First-principles data

Crystal; Symmetry; Method; Result; observed
Sc2S5; P-1; r2SCAN+rVV10; volume 22.9 Å³/atom; -
HfO5C2; I-4m2; r2SCAN+rVV10; computed least direct gap 2.03 eV; -
Ba6Si2OS; C2/m; r2SCAN+rVV10; volume 34.0 Å³/atom; -
Sn2Fe2Ni2MgSe7; Immm; r2SCAN+rVV10; "density 5.65 g/cm³; cohesive energy 3.87 eV/atom; states at Fermi level 0.52 per eV per atom"; -
Ga5C4; P-1; r2SCAN; formation energy 0.04 eV/atom; -
magnesium antimonate; P42/mnm; AFQMC on cohesion (against r2SCAN); correction by AFQMC to the cohesive energy -0.05 eV per atom; -
TaSnCu2Te5; P-4; r2SCAN+rVV10; volume 29.3 Å³/atom; -
CoSbO6P; P2/c; r2SCAN+U+rVV10; computed band gap 2.76 eV; -
AlHg6AgTe8; P-42m; r2SCAN+rVV10; computed band gap 0.00 eV; -
Rh3FeCu2O7; P-1; r2SCAN+U; "shear modulus 46 GPa; Young's modulus 122 GPa"; -
PdBiLaS5; P21/c; r2SCAN+rVV10; computed band gap 0.71 eV; -
TiZr3O6; R3; r2SCAN; "shear modulus 61 GPa; Young's modulus 166 GPa"; -
NiTeO4; Pnc2; PBE0; computed band gap 3.38 eV; -
ZnTc4Hf3; P4/mmm; r2SCAN; net magnetic moment 0.00 μB/atom; -
Cu2Se3; P21/m; HSE06+D3; formation energy -0.07 eV/atom; -
Ga2BaGeTe5; P-1; r2SCAN+rVV10; volume 33.5 Å³/atom; -
Sr2N3H; Cc; HSE06; computed band gap 1.95 eV; -
CrMoTi2; R-3m; r2SCAN; formation energy -0.02 eV/atom; -
Al10Mn3; P63/mmc; r2SCAN; "density 3.75 g/cm³; energy above competing phases -12 meV/atom; cohesive energy 3.72 eV/atom; states at Fermi level 0.33 per eV per atom"; density = 3.708 g/cm³ (X-ray)
LaGaO2; C2/m; r2SCAN; volume 17.8 Å³/atom; -
PbTlOF; Pbcm; r2SCAN+rVV10; computed least direct gap 2.82 eV; -
Ta4N; C2/m; r2SCAN; formation energy -0.63 eV/atom; -
Zn2Al2O5; Pmc21; r2SCAN; formation energy -2.54 eV/atom; -
Al3Be7Co6; P4/mmm; r2SCAN; volume 9.5 Å³/atom; -